Simulation summary

Q: What does r2SCAN on r2SCAN+rVV10 geometries give for a surface Cu atom (bonded to 8 Cu, and to Cl and W of the adsorbate; 0.1 Å above the adsorbate-free surface's top heavy atom; one of 2 alike) beside the adsorbed product of the step WCl5 → WCl4* + Cl* on bare Cu(100) (coverage 0.99 per nm²) (remark: may be in another magnetic state; the product may have lower forms)?
A: The net Bader charge of the copper atom in the ground state is 0.17 e and the net Bader charge of the core-ionized copper atom, core-hole charge included is 0.67 e.